Relaxed structures from a DFT study of Ru at the coincidence interface of Ir(111) with N-terminated WC-type TaN(0001)

They can include metastable forms and reference structures, such as a clean host or a free molecule. Learned potentials proposed many of the starting structures, and made any amorphous part.

A slab (Ir93N52RuTa39), relaxed in r2SCAN with the first 42 atoms held:
185
Lattice="10.8748 0 0 -5.4374 9.4178 0 0 0 33.91" pbc="T T F"
Ta 2.518 2.429 13.333
Ta 5.437 3.144 13.303
Ta 8.373 3.817 13.319
Ta 0.431 4.548 13.342
Ta 3.359 5.335 13.327
Ta 6.307 6.026 13.291
Ta -1.634 6.714 13.327
Ta -3.7 8.926 13.334
Ta 4.614 0.254 13.359
Ta 7.546 0.942 13.377
Ta -0.363 1.655 13.379
Ta 1.271 7.481 13.382
Ta 4.24 8.224 13.37
N 5.052 4.891 14.431
N -2.933 5.482 14.431
N 1.413 1.151 14.546
N 4.171 2.059 14.496
N 7.041 2.669 14.458
N -0.926 3.288 14.507
N 2.119 4.188 14.505
N -0.013 6.172 14.508
N 3.01 7.044 14.493
N 6.004 7.678 14.458
N -2.02 8.349 14.47
N 9.274 0.473 14.604
N 0.789 9.212 14.569
Ir 5.238 0.463 16.293
Ir -0.283 5.341 16.341
Ir 3.671 7.456 16.347
Ir 2.227 0.54 16.417
Ir 7.886 0.484 16.431
Ir 10.448 0.524 16.398
Ir 3.841 2.701 16.404
Ir 6.597 2.845 16.402
Ir -1.568 2.986 16.433
Ir 2.414 5.045 16.368
Ir 5.122 5.132 16.416
Ir -3.023 5.276 16.419
Ir 6.372 7.576 16.43
Ir -1.763 7.695 16.357
Ir 1.035 7.58 16.478
Ir 1.052 2.857 16.555
Ru -0.386 7.961 5.604
N 9.211 0.457 6.515
N 1.301 1.19 6.506
N 4.205 1.952 6.496
N 7.105 2.674 6.489
N -0.812 3.393 6.505
N 2.159 4.111 6.487
N 5.046 4.819 6.469
N -2.922 5.529 6.489
N 0.045 6.247 6.456
N 2.984 6.98 6.506
N 5.875 7.676 6.486
N -2.09 8.441 6.452
N 0.877 9.189 6.464
Ta 5.458 3.113 7.448
Ta 6.312 6.025 7.436
Ta 7.585 1.005 7.534
Ta -0.393 1.681 7.519
Ta 2.492 2.377 7.518
Ta 8.435 3.824 7.514
Ta 0.475 4.525 7.522
Ta 3.366 5.308 7.452
Ta 4.209 8.251 7.528
Ta -3.798 8.926 7.52
Ta 4.588 0.27 7.57
Ta -1.659 6.696 7.561
Ta 1.336 7.489 7.577
N 9.223 0.48 9.118
N 1.274 1.191 9.108
N 4.195 1.904 9.101
N 7.163 2.613 9.093
N -0.801 3.361 9.107
N 2.082 4.083 9.091
N 5.038 4.82 9.058
N -2.882 5.536 9.09
N 0.027 6.281 9.077
N 2.944 7.017 9.112
N 5.883 7.76 9.09
N -2.05 8.438 9.073
N 0.855 9.155 9.088
Ta 5.461 3.126 10.434
Ta 3.364 5.306 10.442
Ta 6.298 6.03 10.426
Ta 4.627 0.231 10.474
Ta 7.554 0.948 10.48
Ta -0.39 1.676 10.484
Ta 2.53 2.405 10.465
Ta 8.394 3.843 10.456
Ta 0.44 4.577 10.464
Ta -1.645 6.75 10.461
Ta 1.28 7.477 10.486
Ta 4.209 8.205 10.476
Ta -3.733 8.927 10.46
N 5.034 4.829 11.823
N -2.906 5.535 11.835
N 9.236 0.464 11.909
N 1.29 1.196 11.874
N 4.205 1.933 11.863
N 7.128 2.625 11.857
N -0.815 3.353 11.871
N 2.104 4.107 11.859
N 0.027 6.266 11.883
N 2.946 6.999 11.88
N 5.891 7.718 11.852
N -2.05 8.447 11.864
N 0.86 9.166 11.912
Ir 2.423 2.053 18.637
Ir 5.157 2.052 18.586
Ir 7.867 2.094 18.605
Ir 1.047 4.442 18.623
Ir 3.784 4.391 18.592
Ir 6.495 4.429 18.581
Ir -1.67 4.474 18.61
Ir 2.4 6.744 18.591
Ir -3.052 6.804 18.591
Ir -0.338 6.805 18.605
Ir 5.099 6.753 18.591
Ir -4.439 9.128 18.623
Ir -1.694 9.149 18.572
Ir 1.054 9.142 18.603
Ir 3.757 9.119 18.612
Ir -0.322 2.085 18.655
Ir 1.048 1.29 20.845
Ir 3.769 1.276 20.81
Ir 6.479 1.279 20.814
Ir 9.193 1.285 20.831
Ir 2.412 3.635 20.812
Ir 5.13 3.634 20.814
Ir 7.841 3.643 20.814
Ir -0.312 3.659 20.834
Ir -1.68 6.007 20.829
Ir 1.047 5.995 20.829
Ir 3.758 5.986 20.812
Ir 6.478 5.994 20.813
Ir -3.033 8.349 20.826
Ir 2.396 8.346 20.81
Ir 5.105 8.343 20.826
Ir -0.315 8.353 20.833
Ir 5.13 0.495 23.044
Ir 7.841 0.494 23.044
Ir 3.767 2.859 23.042
Ir 6.481 2.858 23.043
Ir 2.392 5.216 23.045
Ir 5.121 5.203 23.04
Ir 7.841 5.215 23.044
Ir 3.761 7.558 23.035
Ir 6.484 7.559 23.05
Ir 2.413 0.511 23.056
Ir 10.558 0.495 23.068
Ir 1.053 2.859 23.061
Ir 9.196 2.855 23.054
Ir -0.315 5.207 23.06
Ir -1.682 7.577 23.063
Ir 1.039 7.566 23.068
Ir -0.301 2.072 25.234
Ir 7.816 2.061 25.238
Ir -1.662 4.434 25.235
Ir -3.018 6.791 25.241
Ir 5.103 6.761 25.236
Ir -4.382 9.145 25.233
Ir 3.757 9.127 25.225
Ir 2.422 2.081 25.253
Ir 5.122 2.074 25.272
Ir 3.765 4.425 25.27
Ir 6.449 4.406 25.276
Ir 1.038 4.471 25.287
Ir -0.316 6.783 25.293
Ir 2.349 6.776 25.285
Ir -1.638 9.113 25.291
Ir 1.012 9.091 25.295
Ir 1.075 1.305 27.417
Ir 3.799 1.291 27.379
Ir 6.442 1.277 27.384
Ir 9.206 1.298 27.415
Ir -0.348 3.606 27.392
Ir 7.855 3.605 27.386
Ir 2.424 3.673 27.376
Ir -1.806 5.92 27.381
Ir 3.735 5.96 27.381
Ir 6.456 6.025 27.386
Ir -3.083 8.338 27.395
Ir 5.132 8.347 27.414
Ir 2.517 8.414 27.384

A slab (Ir92N52RuTa39), relaxed in r2SCAN with the first 42 atoms held:
184
Lattice="10.8748 0 0 -5.4374 9.4178 0 0 0 33.91" pbc="T T F"
Ta 2.518 2.429 13.333
Ta 5.437 3.144 13.303
Ta 8.373 3.817 13.319
Ta 0.431 4.548 13.342
Ta 3.359 5.335 13.327
Ta 6.307 6.026 13.291
Ta -1.634 6.714 13.327
Ta -3.7 8.926 13.334
Ta 4.614 0.254 13.359
Ta 7.546 0.942 13.377
Ta -0.363 1.655 13.379
Ta 1.271 7.481 13.382
Ta 4.24 8.224 13.37
N 5.052 4.891 14.431
N -2.933 5.482 14.431
N 1.413 1.151 14.546
N 4.171 2.059 14.496
N 7.041 2.669 14.458
N -0.926 3.288 14.507
N 2.119 4.188 14.505
N -0.013 6.172 14.508
N 3.01 7.044 14.493
N 6.004 7.678 14.458
N -2.02 8.349 14.47
N 9.274 0.473 14.604
N 0.789 9.212 14.569
Ir 5.238 0.463 16.293
Ir -0.283 5.341 16.341
Ir 3.671 7.456 16.347
Ir 2.227 0.54 16.417
Ir 7.886 0.484 16.431
Ir 10.448 0.524 16.398
Ir 3.841 2.701 16.404
Ir 6.597 2.845 16.402
Ir -1.568 2.986 16.433
Ir 2.414 5.045 16.368
Ir 5.122 5.132 16.416
Ir -3.023 5.276 16.419
Ir 6.372 7.576 16.43
Ir -1.763 7.695 16.357
Ir 1.035 7.58 16.478
Ir 1.052 2.857 16.555
N 9.226 0.483 6.527
N 1.279 1.205 6.517
N 4.205 1.928 6.51
N 7.135 2.653 6.512
N -0.81 3.379 6.517
N 2.118 4.104 6.511
N 5.044 4.825 6.499
N -2.903 5.55 6.502
N 0.025 6.277 6.518
N 2.954 7.001 6.521
N 5.879 7.722 6.51
N -2.07 8.447 6.513
N 0.858 9.174 6.527
Ta 4.62 0.231 7.511
Ta 7.552 0.957 7.52
Ta -0.394 1.684 7.52
Ta 2.531 2.405 7.506
Ta 5.459 3.126 7.494
Ta 8.393 3.853 7.499
Ta 0.449 4.579 7.508
Ta 3.373 5.303 7.5
Ta 6.296 6.027 7.487
Ta -1.647 6.752 7.5
Ta 1.284 7.48 7.519
Ta 4.206 8.209 7.517
Ta -3.747 8.929 7.505
N 9.227 0.471 9.108
N 1.276 1.196 9.098
N 4.204 1.915 9.088
N 7.136 2.632 9.09
N -0.809 3.36 9.096
N 2.111 4.094 9.09
N 5.038 4.82 9.075
N -2.897 5.538 9.078
N 0.032 6.267 9.096
N 2.949 7.003 9.1
N 5.878 7.726 9.088
N -2.06 8.442 9.091
N 0.866 9.162 9.107
Ta 5.459 3.126 10.446
Ta 6.299 6.028 10.439
Ta 4.627 0.231 10.468
Ta 7.555 0.95 10.481
Ta -0.391 1.675 10.481
Ta 2.531 2.406 10.462
Ta 8.392 3.844 10.452
Ta 0.442 4.574 10.465
Ta 3.365 5.307 10.454
Ta -1.644 6.749 10.454
Ta 1.28 7.476 10.481
Ta 4.209 8.203 10.474
Ta -3.735 8.926 10.46
N 5.034 4.828 11.832
N -2.899 5.535 11.834
N 9.237 0.465 11.908
N 1.288 1.196 11.873
N 4.203 1.928 11.863
N 7.131 2.625 11.857
N -0.815 3.352 11.87
N 2.103 4.104 11.861
N 0.027 6.265 11.88
N 2.942 7.003 11.88
N 5.889 7.721 11.854
N -2.051 8.447 11.861
N 0.861 9.167 11.909
Ir 2.42 2.053 18.642
Ir 5.158 2.051 18.585
Ir 7.867 2.094 18.605
Ir 1.046 4.443 18.623
Ir 3.784 4.391 18.592
Ir 6.495 4.429 18.581
Ir -1.67 4.474 18.61
Ir 2.4 6.744 18.591
Ir -3.052 6.804 18.591
Ir -0.338 6.806 18.604
Ir 5.099 6.753 18.591
Ir -4.44 9.127 18.622
Ir -1.694 9.149 18.571
Ir 1.054 9.142 18.604
Ir 3.757 9.119 18.612
Ir -0.324 2.086 18.654
Ir 1.049 1.291 20.841
Ir 3.77 1.276 20.809
Ir 6.48 1.279 20.815
Ir 9.192 1.284 20.831
Ir 2.412 3.636 20.811
Ir 5.13 3.634 20.813
Ir 7.84 3.643 20.814
Ir -0.312 3.66 20.834
Ir -1.68 6.007 20.829
Ir 1.048 5.996 20.83
Ir 3.758 5.987 20.814
Ir 6.477 5.994 20.812
Ir -3.033 8.349 20.825
Ir 2.397 8.347 20.813
Ir 5.104 8.343 20.827
Ir -0.314 8.352 20.834
Ir 5.129 0.496 23.04
Ir 7.844 0.494 23.047
Ir 3.766 2.859 23.041
Ir 6.481 2.857 23.043
Ir 2.393 5.215 23.041
Ir 5.12 5.203 23.04
Ir 7.841 5.215 23.044
Ir 3.762 7.561 23.038
Ir 6.483 7.559 23.049
Ir 2.413 0.51 23.056
Ir 10.563 0.498 23.059
Ir 1.052 2.859 23.061
Ir 9.196 2.855 23.053
Ir -0.313 5.208 23.06
Ir -1.68 7.578 23.063
Ir 1.041 7.567 23.072
Ir -0.303 2.07 25.229
Ir 7.814 2.062 25.238
Ir -1.66 4.434 25.235
Ir -3.017 6.792 25.241
Ir 5.102 6.759 25.236
Ir -4.385 9.144 25.23
Ir 2.417 2.078 25.253
Ir 5.118 2.073 25.263
Ir 3.762 4.421 25.261
Ir 6.449 4.407 25.274
Ir 1.039 4.472 25.286
Ir -0.312 6.785 25.296
Ir 2.352 6.783 25.301
Ir -1.636 9.113 25.29
Ir 1.019 9.091 25.312
Ir 3.746 9.121 25.25
Ir 1.063 1.299 27.413
Ir 3.796 1.293 27.378
Ir 6.431 1.303 27.383
Ir 9.192 1.282 27.406
Ir -0.346 3.61 27.391
Ir 7.861 3.604 27.386
Ir 2.425 3.67 27.374
Ir -1.804 5.921 27.382
Ir 3.752 5.938 27.379
Ir 6.458 6.032 27.386
Ir -3.08 8.338 27.394
Ir 5.111 8.343 27.405
Ru 2.511 8.411 27.372

A slab (Ir92N52RuTa39), relaxed in r2SCAN with the first 42 atoms held:
184
Lattice="10.8748 0 0 -5.4374 9.4178 0 0 0 33.91" pbc="T T F"
Ta 2.518 2.429 13.333
Ta 5.437 3.144 13.303
Ta 8.373 3.817 13.319
Ta 0.431 4.548 13.342
Ta 3.359 5.335 13.327
Ta 6.307 6.026 13.291
Ta -1.634 6.714 13.327
Ta -3.7 8.926 13.334
Ta 4.614 0.254 13.359
Ta 7.546 0.942 13.377
Ta -0.363 1.655 13.379
Ta 1.271 7.481 13.382
Ta 4.24 8.224 13.37
N 5.052 4.891 14.431
N -2.933 5.482 14.431
N 1.413 1.151 14.546
N 4.171 2.059 14.496
N 7.041 2.669 14.458
N -0.926 3.288 14.507
N 2.119 4.188 14.505
N -0.013 6.172 14.508
N 3.01 7.044 14.493
N 6.004 7.678 14.458
N -2.02 8.349 14.47
N 9.274 0.473 14.604
N 0.789 9.212 14.569
Ir 5.238 0.463 16.293
Ir -0.283 5.341 16.341
Ir 3.671 7.456 16.347
Ir 2.227 0.54 16.417
Ir 7.886 0.484 16.431
Ir 10.448 0.524 16.398
Ir 3.841 2.701 16.404
Ir 6.597 2.845 16.402
Ir -1.568 2.986 16.433
Ir 2.414 5.045 16.368
Ir 5.122 5.132 16.416
Ir -3.023 5.276 16.419
Ir 6.372 7.576 16.43
Ir -1.763 7.695 16.357
Ir 1.035 7.58 16.478
Ir 1.052 2.857 16.555
N 9.226 0.483 6.528
N 1.279 1.205 6.518
N 4.205 1.928 6.51
N 7.135 2.653 6.513
N -0.81 3.379 6.518
N 2.118 4.104 6.511
N 5.044 4.825 6.5
N -2.903 5.55 6.503
N 0.026 6.277 6.519
N 2.954 7.001 6.522
N 5.879 7.722 6.511
N -2.07 8.447 6.514
N 0.858 9.174 6.528
Ta 4.62 0.231 7.511
Ta 7.552 0.957 7.521
Ta -0.394 1.684 7.52
Ta 2.531 2.405 7.507
Ta 5.459 3.126 7.494
Ta 8.393 3.853 7.499
Ta 0.449 4.579 7.509
Ta 3.373 5.303 7.501
Ta 6.296 6.027 7.487
Ta -1.647 6.752 7.5
Ta 1.284 7.479 7.52
Ta 4.206 8.209 7.517
Ta -3.747 8.929 7.506
N 9.227 0.471 9.109
N 1.276 1.196 9.099
N 4.204 1.915 9.089
N 7.136 2.632 9.09
N -0.809 3.36 9.097
N 2.112 4.094 9.091
N 5.038 4.82 9.076
N -2.897 5.538 9.078
N 0.032 6.267 9.097
N 2.949 7.003 9.101
N 5.878 7.726 9.088
N -2.06 8.442 9.091
N 0.866 9.162 9.108
Ta 5.459 3.126 10.446
Ta 6.299 6.028 10.439
Ta 4.627 0.231 10.468
Ta 7.555 0.95 10.481
Ta -0.391 1.675 10.481
Ta 2.531 2.406 10.463
Ta 8.392 3.844 10.453
Ta 0.442 4.574 10.465
Ta 3.365 5.307 10.455
Ta -1.644 6.749 10.454
Ta 1.28 7.476 10.481
Ta 4.209 8.203 10.474
Ta -3.735 8.926 10.461
N 5.034 4.828 11.832
N -2.899 5.535 11.835
N 9.237 0.465 11.908
N 1.288 1.196 11.873
N 4.203 1.928 11.864
N 7.131 2.625 11.858
N -0.815 3.352 11.87
N 2.103 4.104 11.861
N 0.027 6.265 11.881
N 2.942 7.003 11.881
N 5.889 7.721 11.854
N -2.051 8.447 11.861
N 0.861 9.167 11.909
Ir 2.424 2.052 18.638
Ir 5.156 2.052 18.586
Ir 7.867 2.094 18.605
Ir 1.048 4.441 18.624
Ir 3.784 4.391 18.593
Ir 6.495 4.429 18.582
Ir -1.67 4.474 18.61
Ir 2.4 6.744 18.591
Ir -3.052 6.805 18.591
Ir -0.338 6.805 18.604
Ir 5.099 6.753 18.592
Ir -4.439 9.128 18.623
Ir -1.694 9.149 18.573
Ir 1.054 9.142 18.603
Ir 3.758 9.119 18.612
Ir -0.325 2.087 18.652
Ir 1.047 1.291 20.841
Ir 3.77 1.275 20.813
Ir 6.482 1.28 20.81
Ir 9.195 1.284 20.832
Ir 2.413 3.633 20.813
Ir 5.131 3.633 20.815
Ir 7.842 3.643 20.815
Ir -0.311 3.658 20.835
Ir -1.68 6.004 20.823
Ir 1.048 5.994 20.83
Ir 3.759 5.986 20.813
Ir 6.479 5.995 20.814
Ir 2.396 8.346 20.811
Ir 5.106 8.343 20.827
Ir -3.032 8.35 20.827
Ir -0.315 8.352 20.832
Ir 5.128 0.491 23.048
Ir 7.841 0.493 23.046
Ir 3.77 2.858 23.044
Ir 6.483 2.857 23.042
Ir 2.394 5.215 23.046
Ir 5.123 5.202 23.042
Ir 7.843 5.215 23.045
Ir 3.762 7.558 23.036
Ir 6.486 7.557 23.05
Ir 2.426 0.504 23.073
Ir 10.563 0.495 23.068
Ir 1.056 2.856 23.062
Ir 9.197 2.855 23.054
Ir -0.314 5.207 23.061
Ir -1.68 7.581 23.067
Ir 1.039 7.565 23.068
Ir -0.3 2.071 25.232
Ir 7.816 2.06 25.238
Ir -1.662 4.436 25.234
Ir -3.01 6.802 25.238
Ir 5.106 6.761 25.235
Ir -4.377 9.146 25.234
Ir 3.759 9.128 25.224
Ir 2.428 2.073 25.253
Ir 5.122 2.063 25.265
Ir 3.767 4.421 25.271
Ir 6.45 4.406 25.275
Ir 1.039 4.47 25.286
Ir -0.321 6.795 25.287
Ir 2.346 6.778 25.284
Ru -1.65 9.119 25.279
Ir 0.996 9.091 25.293
Ir 1.077 1.303 27.417
Ir 3.799 1.26 27.368
Ir 6.438 1.267 27.38
Ir 9.207 1.296 27.413
Ir -0.346 3.605 27.39
Ir 7.856 3.607 27.384
Ir 2.416 3.676 27.371
Ir -1.804 5.925 27.377
Ir 3.736 5.961 27.378
Ir 6.458 6.025 27.383
Ir -3.07 8.342 27.387
Ir 5.133 8.345 27.411
Ir 2.516 8.413 27.38

A slab (Ir92N52RuTa39), relaxed in r2SCAN with the first 42 atoms held:
184
Lattice="10.8748 0 0 -5.4374 9.4178 0 0 0 33.91" pbc="T T F"
Ta 2.518 2.429 13.333
Ta 5.437 3.144 13.303
Ta 8.373 3.817 13.319
Ta 0.431 4.548 13.342
Ta 3.359 5.335 13.327
Ta 6.307 6.026 13.291
Ta -1.634 6.714 13.327
Ta -3.7 8.926 13.334
Ta 4.614 0.254 13.359
Ta 7.546 0.942 13.377
Ta -0.363 1.655 13.379
Ta 1.271 7.481 13.382
Ta 4.24 8.224 13.37
N 5.052 4.891 14.431
N -2.933 5.482 14.431
N 1.413 1.151 14.546
N 4.171 2.059 14.496
N 7.041 2.669 14.458
N -0.926 3.288 14.507
N 2.119 4.188 14.505
N -0.013 6.172 14.508
N 3.01 7.044 14.493
N 6.004 7.678 14.458
N -2.02 8.349 14.47
N 9.274 0.473 14.604
N 0.789 9.212 14.569
Ir 5.238 0.463 16.293
Ir -0.283 5.341 16.341
Ir 3.671 7.456 16.347
Ir 2.227 0.54 16.417
Ir 7.886 0.484 16.431
Ir 10.448 0.524 16.398
Ir 3.841 2.701 16.404
Ir 6.597 2.845 16.402
Ir -1.568 2.986 16.433
Ir 2.414 5.045 16.368
Ir 5.122 5.132 16.416
Ir -3.023 5.276 16.419
Ir 6.372 7.576 16.43
Ir -1.763 7.695 16.357
Ir 1.035 7.58 16.478
Ir 1.052 2.857 16.555
N 9.226 0.483 6.528
N 1.279 1.205 6.518
N 4.205 1.928 6.51
N 7.135 2.653 6.512
N -0.81 3.379 6.517
N 2.118 4.104 6.511
N 5.044 4.825 6.5
N -2.903 5.55 6.503
N 0.026 6.277 6.519
N 2.954 7.001 6.521
N 5.88 7.722 6.511
N -2.069 8.447 6.514
N 0.858 9.174 6.528
Ta 4.62 0.231 7.511
Ta 7.552 0.957 7.521
Ta -0.393 1.684 7.52
Ta 2.531 2.405 7.506
Ta 5.459 3.126 7.494
Ta 8.393 3.853 7.499
Ta 0.45 4.579 7.509
Ta 3.373 5.303 7.501
Ta 6.297 6.027 7.487
Ta -1.647 6.752 7.5
Ta 1.284 7.48 7.519
Ta 4.206 8.209 7.517
Ta -3.747 8.929 7.506
N 9.227 0.471 9.109
N 1.276 1.196 9.099
N 4.204 1.915 9.089
N 7.136 2.632 9.09
N -0.809 3.36 9.097
N 2.112 4.094 9.091
N 5.038 4.82 9.076
N -2.897 5.538 9.078
N 0.032 6.267 9.096
N 2.949 7.003 9.101
N 5.878 7.726 9.088
N -2.06 8.442 9.091
N 0.866 9.162 9.108
Ta 5.459 3.126 10.446
Ta 6.299 6.028 10.439
Ta 4.627 0.231 10.468
Ta 7.555 0.95 10.481
Ta -0.391 1.675 10.481
Ta 2.531 2.406 10.463
Ta 8.392 3.844 10.453
Ta 0.442 4.574 10.465
Ta 3.365 5.307 10.455
Ta -1.644 6.749 10.454
Ta 1.28 7.476 10.481
Ta 4.209 8.203 10.474
Ta -3.735 8.926 10.461
N 5.034 4.828 11.832
N -2.899 5.535 11.835
N 9.237 0.465 11.908
N 1.288 1.196 11.873
N 4.203 1.928 11.864
N 7.131 2.625 11.857
N -0.815 3.352 11.87
N 2.103 4.104 11.861
N 0.027 6.265 11.88
N 2.942 7.003 11.881
N 5.889 7.721 11.854
N -2.051 8.447 11.861
N 0.861 9.167 11.909
Ir 2.423 2.052 18.637
Ir 5.157 2.052 18.586
Ir 7.866 2.093 18.605
Ir 1.046 4.442 18.623
Ir 3.784 4.392 18.592
Ir 6.495 4.429 18.581
Ir -1.67 4.474 18.61
Ir 2.4 6.744 18.591
Ir -3.052 6.805 18.591
Ir -0.339 6.803 18.601
Ir 5.099 6.753 18.591
Ir -4.439 9.128 18.623
Ir -1.694 9.15 18.573
Ir 1.053 9.143 18.604
Ir 3.757 9.119 18.612
Ir -0.323 2.085 18.655
Ir 1.048 1.291 20.845
Ir 3.77 1.276 20.812
Ir 6.477 1.279 20.817
Ir 9.192 1.286 20.831
Ir 2.409 3.636 20.808
Ir 5.129 3.634 20.813
Ir 7.841 3.645 20.81
Ir -0.313 3.66 20.835
Ir -1.68 6.008 20.831
Ir 1.047 5.996 20.831
Ir 3.757 5.986 20.812
Ir 6.477 5.994 20.812
Ir 2.394 8.347 20.811
Ir 5.104 8.344 20.826
Ir -3.033 8.35 20.826
Ir -0.316 8.35 20.828
Ir 7.841 0.496 23.044
Ir 3.771 2.858 23.044
Ir 6.476 2.858 23.045
Ir 2.393 5.215 23.047
Ir 5.12 5.201 23.04
Ir 7.839 5.215 23.045
Ir 3.759 7.558 23.035
Ir 6.483 7.559 23.05
Ir 2.412 0.513 23.056
Ir 5.129 0.509 23.06
Ir 10.557 0.496 23.069
Ir 1.053 2.86 23.061
Ir 9.194 2.856 23.053
Ir -0.316 5.208 23.061
Ir -1.681 7.581 23.064
Ir 1.036 7.569 23.067
Ir -0.302 2.073 25.232
Ir 7.804 2.062 25.235
Ir -1.665 4.432 25.234
Ir -3.018 6.791 25.239
Ir 5.102 6.758 25.234
Ir -4.382 9.146 25.232
Ir 3.755 9.128 25.224
Ir 2.432 2.08 25.25
Ru 5.122 2.06 25.26
Ir 3.772 4.415 25.267
Ir 6.44 4.396 25.273
Ir 1.039 4.468 25.285
Ir -0.317 6.785 25.293
Ir 2.347 6.777 25.282
Ir -1.637 9.12 25.292
Ir 1.006 9.098 25.296
Ir 1.075 1.306 27.41
Ir 3.814 1.31 27.37
Ir 6.425 1.29 27.375
Ir 9.203 1.296 27.409
Ir -0.351 3.603 27.389
Ir 7.845 3.603 27.382
Ir 2.437 3.668 27.372
Ir -1.81 5.919 27.379
Ir 3.735 5.955 27.377
Ir 6.454 6.022 27.383
Ir -3.088 8.336 27.392
Ir 5.13 8.348 27.41
Ir 2.514 8.411 27.38

A slab (Ir92N52RuTa39), relaxed in r2SCAN with the first 42 atoms held:
184
Lattice="10.8748 0 0 -5.4374 9.4178 0 0 0 33.91" pbc="T T F"
Ta 2.518 2.429 13.333
Ta 5.437 3.144 13.303
Ta 8.373 3.817 13.319
Ta 0.431 4.548 13.342
Ta 3.359 5.335 13.327
Ta 6.307 6.026 13.291
Ta -1.634 6.714 13.327
Ta -3.7 8.926 13.334
Ta 4.614 0.254 13.359
Ta 7.546 0.942 13.377
Ta -0.363 1.655 13.379
Ta 1.271 7.481 13.382
Ta 4.24 8.224 13.37
N 5.052 4.891 14.431
N -2.933 5.482 14.431
N 1.413 1.151 14.546
N 4.171 2.059 14.496
N 7.041 2.669 14.458
N -0.926 3.288 14.507
N 2.119 4.188 14.505
N -0.013 6.172 14.508
N 3.01 7.044 14.493
N 6.004 7.678 14.458
N -2.02 8.349 14.47
N 9.274 0.473 14.604
N 0.789 9.212 14.569
Ir 5.238 0.463 16.293
Ir -0.283 5.341 16.341
Ir 3.671 7.456 16.347
Ir 2.227 0.54 16.417
Ir 7.886 0.484 16.431
Ir 10.448 0.524 16.398
Ir 3.841 2.701 16.404
Ir 6.597 2.845 16.402
Ir -1.568 2.986 16.433
Ir 2.414 5.045 16.368
Ir 5.122 5.132 16.416
Ir -3.023 5.276 16.419
Ir 6.372 7.576 16.43
Ir -1.763 7.695 16.357
Ir 1.035 7.58 16.478
Ir 1.052 2.857 16.555
N 9.226 0.483 6.527
N 1.279 1.205 6.517
N 4.205 1.928 6.51
N 7.135 2.653 6.512
N -0.811 3.379 6.517
N 2.118 4.103 6.511
N 5.044 4.825 6.499
N -2.903 5.549 6.502
N 0.025 6.276 6.518
N 2.954 7.001 6.521
N 5.879 7.722 6.51
N -2.07 8.447 6.513
N 0.858 9.174 6.527
Ta 4.619 0.231 7.51
Ta 7.551 0.958 7.52
Ta -0.394 1.684 7.52
Ta 2.531 2.405 7.506
Ta 5.459 3.126 7.494
Ta 8.393 3.853 7.498
Ta 0.45 4.579 7.508
Ta 3.373 5.303 7.5
Ta 6.297 6.027 7.487
Ta -1.647 6.752 7.499
Ta 1.284 7.479 7.519
Ta 4.206 8.209 7.516
Ta -3.747 8.929 7.505
N 9.227 0.471 9.108
N 1.276 1.196 9.098
N 4.204 1.915 9.088
N 7.136 2.632 9.09
N -0.809 3.36 9.096
N 2.111 4.094 9.09
N 5.038 4.82 9.075
N -2.897 5.538 9.078
N 0.032 6.267 9.096
N 2.949 7.003 9.1
N 5.878 7.726 9.088
N -2.06 8.442 9.091
N 0.866 9.162 9.107
Ta 5.459 3.126 10.446
Ta 6.299 6.028 10.439
Ta 4.627 0.231 10.468
Ta 7.555 0.95 10.48
Ta -0.391 1.675 10.481
Ta 2.531 2.406 10.462
Ta 8.392 3.844 10.452
Ta 0.442 4.574 10.464
Ta 3.365 5.307 10.454
Ta -1.644 6.749 10.454
Ta 1.28 7.477 10.481
Ta 4.209 8.203 10.474
Ta -3.735 8.926 10.46
N 5.034 4.828 11.832
N -2.899 5.535 11.834
N 9.237 0.465 11.908
N 1.288 1.196 11.873
N 4.203 1.928 11.863
N 7.131 2.625 11.857
N -0.815 3.352 11.87
N 2.103 4.104 11.861
N 0.027 6.265 11.88
N 2.942 7.003 11.88
N 5.889 7.721 11.853
N -2.051 8.447 11.861
N 0.861 9.168 11.909
Ir 2.424 2.052 18.637
Ir 5.158 2.051 18.585
Ir 7.869 2.094 18.605
Ir 1.048 4.441 18.624
Ir 3.785 4.391 18.592
Ir 6.497 4.428 18.582
Ir -1.669 4.474 18.61
Ir 2.401 6.744 18.591
Ir -3.051 6.803 18.592
Ir -0.335 6.805 18.603
Ir 5.101 6.753 18.591
Ir -4.438 9.127 18.623
Ir -1.694 9.148 18.572
Ir 1.055 9.141 18.603
Ir 3.759 9.119 18.613
Ir -0.321 2.085 18.654
Ir 1.05 1.289 20.845
Ir 3.772 1.275 20.81
Ir 6.481 1.276 20.81
Ir 9.195 1.284 20.831
Ir 2.414 3.634 20.812
Ir 5.132 3.633 20.814
Ir 7.843 3.643 20.816
Ir -0.311 3.659 20.835
Ir -1.676 6.007 20.825
Ir 1.049 5.993 20.831
Ir 3.758 5.986 20.808
Ir 6.48 5.992 20.815
Ir -3.031 8.347 20.826
Ir 2.398 8.345 20.811
Ir 5.106 8.341 20.827
Ir -0.314 8.351 20.835
Ir 5.134 0.495 23.046
Ir 7.843 0.493 23.044
Ir 3.772 2.858 23.041
Ir 6.484 2.862 23.046
Ir 2.397 5.214 23.047
Ir 5.129 5.198 23.043
Ir 3.764 7.555 23.035
Ir 6.486 7.556 23.05
Ir 2.417 0.509 23.056
Ir 10.561 0.493 23.068
Ir 1.056 2.858 23.061
Ir 9.198 2.853 23.054
Ir -0.315 5.206 23.061
Ir 7.831 5.206 23.06
Ir -1.68 7.572 23.063
Ir 1.042 7.564 23.068
Ir -0.298 2.071 25.232
Ir 7.815 2.068 25.235
Ir -1.665 4.431 25.235
Ir 5.113 6.75 25.233
Ir -3.018 6.782 25.241
Ir -4.377 9.142 25.231
Ir 3.762 9.125 25.224
Ir 2.428 2.079 25.251
Ir 5.13 2.086 25.269
Ir 3.783 4.419 25.268
Ru 6.463 4.41 25.262
Ir 1.042 4.468 25.284
Ir -0.312 6.781 25.292
Ir 2.355 6.773 25.284
Ir -1.634 9.11 25.288
Ir 1.016 9.092 25.293
Ir 1.078 1.303 27.412
Ir 3.805 1.294 27.375
Ir 6.443 1.286 27.38
Ir 9.211 1.296 27.41
Ir -0.345 3.605 27.389
Ir 7.846 3.61 27.378
Ir 2.434 3.67 27.372
Ir -1.804 5.917 27.38
Ir 3.749 5.949 27.377
Ir 6.46 6.008 27.378
Ir -3.079 8.334 27.392
Ir 5.137 8.346 27.408
Ir 2.523 8.412 27.381
